Simulation summary

According to TASK, V_O with added S near the a-HfO<sub>2</sub>/a-In<sub>2</sub>O<sub>3</sub> interface (0.6 Å into the amorphous In2O3 from interface 1) (remark: one site in one model; a metastable level in HSE06; the glass itself may hold the carrier; includes a wider rearrangement of the stack; the same calculation in HSE06 missed its lab check) has a trap energy E<sub>T</sub> − E<sub>V</sub> for the +2/+1 transition, with respect to the a-In<sub>2</sub>O<sub>3</sub> valence band of 1.37 eV and a trap energy E<sub>T</sub> − E<sub>V</sub> for the +1/0 transition, with respect to the a-In<sub>2</sub>O<sub>3</sub> valence band of 0.43 eV.